anti-CdI2-type Ta2C / DFT (PBEsol) / average DOS within approximately ±0.4 eV of the Fermi level: 0.287 states/eV per atom
trigonal TaGe2 (P3212) / r2SCAN+SOC / average DOS within approximately ±0.4 eV of the Fermi level: 0.299 states/eV per atom